DFT results

rutile SnO2 (P42/mnm), Mg on Sn's site, charge +1, spin 3/2, about Cs symmetry, nucleus: Sn with 6 O at 2.02 to 2.20 Å, 2.2 Å from the atom with the most spin, mean of 2 alike | DD-PBE0 on HSE06 geometries (remark: a lower, rearranged state exists; the ground state is unsure; the isotropic part lacks core polarization) | ¹¹⁹Sn isotropic hyperfine parameter: 42.3 MHz | ¹¹⁹Sn dipolar hyperfine coupling T (A∥ = a$_{iso}$ + 2T): 1.87 MHz